Sr₂HfRuO₆ [#127] was studied in PBE, where its volume equals 13 Å³/atom.
Within PBE, In4Ga3AlN8 [Pm] (+1.5% shear strain between [001] and [010]) is found to have a theoretical band gap of 0.4 eV.
Within MACE-MPA-0 (machine-learned potential), Na4RuPtSb4 [C2/m] (+1.5% uniaxial strain along [010]) is found to have a volume of 26 Å³/atom.
Within r2SCAN, BaSrHf2O6 [P4/mmm] (-3% biaxial strain in the (001) plane) is found to have a lattice constant a of 4.010 Å, a lattice constant c of 8.397 Å, a density of 8.336 g/cm³, a mean distance to the nearest neighbour of 2.190 Å, a shortest distance from O to its first shell of neighbours of 2.005 Å and a longest distance from O to its first shell of neighbours of 2.130 Å.
Within PBEsol, Zn₂HfSnO₆ [#146] (+1.6% biaxial strain in (112̄0), no Poisson relaxation) is found to have a mean distance to the nearest neighbour of 2.005 Å, a shortest distance from Zn to its first shell of neighbours of 1.973 Å and a longest distance from Zn to its first shell of neighbours of 2.016 Å.
Within HSE06, GeTiO₄ [#173] is found to have a theoretical band gap of 6.1 eV.
A freestanding sheet of ordered W₀.₅Mo₀.₅S₂ (uniaxially strained in-plane by +2%, normal to a shortest lattice vector) was studied in PET-OMat-S (machine-learned potential), where its energy relative to the unstrained cell equals 4.290 meV/atom and its uniaxial stress, positive in tension equals 2.320 N/m.
Li₂TlPb [#225] (fixed Li₂CdPb cell) was studied in PBEsol, where its bulk modulus equals 55 GPa.
wurtzite GeC [P63mc] (at 3 GPa) was studied in HSE06@PBE, where its theoretical band gap equals 3.3 eV.
ordered In₀.₅Al₁.₅O₃ [#8] was studied in PBEsol, where its density equals 4.535 g/cm³, its mean distance to the nearest neighbour equals 1.860 Å, its lattice constant a equals 12.94 Å, its lattice constant b equals 2.995 Å, its lattice constant c equals 5.590 Å and its β of the conventional cell equals 99.43 °.
Within r2SCAN, ordered Sn₀.₂₅Si₀.₂₅Ge₀.₅ [#122] ((001) biaxial strain, ε = -3%) is found to have a hole mass (harmonic mean over directions) of 0.108 m_e.
Within r2SCAN, Hf₄CN₃ [#221] is found to have a Poisson's ratio (Hill average) of 0.231, a longitudinal speed of sound in a polycrystal of 6.245 km/s, a transverse speed of sound in a polycrystal of 3.693 km/s and an elastic Debye temperature of 536.5 K.
Within r2SCAN, CSi₇ [#38] (remark: without LO-TO splitting) is found to have a highest zone-center phonon frequency of 630 cm-1.
ordered Mg₀.₃₇₅Zn₀.₆₂₅S₀.₅Se₀.₅ [#6] (-0.75% [010] uniaxial strain) was studied in HSE06@PBE, where its theoretical smallest direct gap equals 2.907 eV.
MgZnO2 [Pm] (+1% biaxial strain in the (001) plane) was studied in PBE, where its lattice constant a equals 5.312 Å, its lattice constant b equals 3.071 Å, its lattice constant c equals 7.384 Å, its density equals 5.033 g/cm³, its mean distance to the nearest neighbour equals 2.140 Å and its shortest distance from O to its first shell of neighbours equals 2.121 Å.
Within CHGNet 0.3.0 (machine-learned potential), Sn₃WO₈ [#3] is found to have a shear modulus (Hill average) of 30.98 GPa, a Young's modulus (Hill average) of 73.92 GPa, a Poisson's ratio (Hill average) of 0.193, a longitudinal speed of sound in a polycrystal of 3.410 km/s, a transverse speed of sound in a polycrystal of 2.103 km/s and an elastic Debye temperature of 292.3 K.
Within PBE+D3, MgCdZnO₃ [#156] (+3% [0001] uniaxial strain) is found to have a lowest optical phonon at the zone centre (negative if imaginary) of 53.61 cm⁻¹.
Within MACE-MPA-0 (machine-learned potential), Ti₃CrW₂N₆ [#174] is found to have a formation energy of -0.8 eV/atom.
A sheet of SnBiSbTe4 (+1% uniaxial strain in its plane, at right angles to a shortest lattice vector) was studied in LDA, where its hole mass (harmonic mean over directions) equals 0.690 m_e.
ordered ZnSe₀.₅Te₀.₅ [#156] was studied in PBE (remark: without LO-TO splitting), where its highest zone-center phonon frequency equals 198 cm-1.
B₃PAs₂ [#44] ((100) biaxial strain, ε = +0.8%) was studied in rev-vdW-DF2, where its lowest optical phonon at the zone centre (negative if imaginary) equals 181.1 cm⁻¹.
Within SevenNet-0 (machine-learned potential), HfCo2PdSi4 [Pm] is found to have a formation energy of -0.5 eV/atom.
Within PET-OMAD-S (machine-learned potential), ordered In₀.₂₅Ga₀.₃₇₅Al₀.₃₇₅N [#6] is found to have a volume of 12 Å³/atom.
Within PBEsol, Pb₃SiGe₄ [#215] (fixed Sn₃SiGe₄ cell) is found to have a density of states within about 0.2 eV of the Fermi level of 0.092 states/eV per atom.
Fe₂RuNi [#166] was studied in PBEsol, where its density equals 9.725 g/cm³, its mean distance to the nearest neighbour equals 2.496 Å, its lattice constant a equals 2.558 Å, its lattice constant c equals 24.55 Å and its mean distance from the Ru site to its 12 nearest neighbours equals 2.564 Å.
ordered CdSe₀.₅Te₀.₅ [#160] ((0001) biaxial strain, ε = +2%) was studied in revPBE+D3(BJ), where its energy relative to the unstrained cell equals 5.563 meV/atom and its mean in-plane stress, positive in tension equals 1.399 GPa.
MnFe2Ni9 [P4/mmm] (+0.75% biaxial strain in the (001) plane) was studied in PBEsol, where its volume equals 11 Å³/atom.
MnO (manganese(II) oxide) [#166] (+2% uniaxial deformation along [112̄0], cell otherwise fixed) was studied in SCAN, where its net magnetic moment equals 0.0 μB/atom.
ordered AlTe₀.₂₅Se₀.₅S₀.₂₅ [#156] ((0001) biaxial strain, ε = +0.75%) was studied in LDA, where its volume equals 25 Å³/atom.
Within MACE-MPA-0 (machine-learned potential), Ga₅AlN₆ [#146] is found to have a volume of 12 Å³/atom.
Within HSE06@PBE, a freestanding sheet of ordered SnS₀.₅Se₀.₅ (ε = +2.4% along the shortest lattice translation, zero transverse strain) is found to have an ionization energy of 4.6 eV.
Ga₂B₃P₅ [#44] was studied in r2SCAN, where its mean electron effective mass equals 0.36 m_e.